{"compound": "ordered YGa₀.₅Al₀.₅O₃", "space_group": "R3, no. 146", "method": "mBJ", "computed widest band gap in the vicinity of the Fermi level [eV]": 6.301, "computed HOMO-LUMO gap [eV]": 6.301}